Simulation summary

r2SCAN with a full core hole predicts that an O atom (neighbours Ga at 1.83 Å (which has 4 O), Zn at 1.91 Å (3 O), In at 2.14 Å (6 O)) in low-density amorphous InGaZnO4 (5.24 g/cm³) (defect-free, quenched sample 3, 1 eV broadening, energy scale calibrated to ZnO's measured peak) (remark: such values missed their lab check; a learned potential made the glass) has an O K-edge XANES onset energy at σ = 0.25 Mb of 532.26 eV, an O K-edge XAS centroid (528–548 eV) of 538.43 eV, an O K-edge XAS peak position (1st of 2 peaks) of 533.8 eV and an O K-edge photoabsorption peak location (no. 2 of 2) of 538.5 eV.